Calculated properties

Calculations on Na2Pt (P63/mmc) with LDA yield a volume of 19.1 Å³ per atom.